Calculated properties

PET-MAD-S 1.6 (machine-learned potential) run on Ta6NbC7 in R-3m finished: formation energy = -0.7 eV per atom